compound  space group  case  functional  result
rhombohedral As1 Ga1 P1 Tl1  R3m, No. 160  -  DFT (PBEsol)  a 4.127 Å; c 20.21 Å
In  P63/mmc  -  DFT (PBE)  a 3.392 Å; c 11.06 Å
orthorhombic In1 N4 Sc2 Y1  Pmmm, No. 47  sulfur-for-nitrogen substitution (next to 2 In, 2 Sc and 2 Y), 1/16 substitution  DFT (PBEsol)  a 3.310 Å; unit cell dimension b 4.695 Å; c 6.544 Å; mean distance between the dopant and its 6 nearest neighbours 2.499 Å; ΔV/V (per-atom volumes) 3.068 %
hexagonal ordered Hf0.25Zr0.75  P-6m2, No. 187  -  DFT (PBEsol)  a 3.180 Å; c 10.17 Å; crystal density 8.431 g/cm3; average distance from each atom to its closest neighbor 3.127 Å; minimum atomic pair distance r_min 3.118 Å
sinoite (disilicon dinitride oxide)  -  sulfur-for-nitrogen substitution, 1/12 substitution  DFT (PBE)  a 9.194 Å; unit cell dimension b 5.530 Å; c 4.934 Å; mean distance between the dopant and its 3 nearest neighbours 2.237 Å; ΔV/V (per-atom volumes) 2.763 %
orthorhombic ZnSiO3 (zinc metasilicate)  Imm2, No. 44  nitrogen-for-oxygen substitution (site 4 of 4), x_N = 8.33%  DFT (r2SCAN)  a 2.758 Å; unit cell dimension b 10.84 Å; c 5.881 Å; mean distance between the dopant and its 3 nearest neighbours 1.809 Å; ΔV/V (per-atom volumes) 1.063 %
WC-type tungsten mononitride  -  antimony-for-tungsten substitution, x_Sb = 5.56%  DFT (PBE)  a 2.878 Å; c 2.992 Å; mean distance between the dopant and its 6 nearest neighbours 2.429 Å; ΔV/V (per-atom volumes) 3.827 %
Bi3 Sb1 Te6  -  isolated sheet  DFT (PBEsol)  a 4.307 Å; unit cell dimension b 7.478 Å; thickness t measured between outermost atomic centres 7.482 Å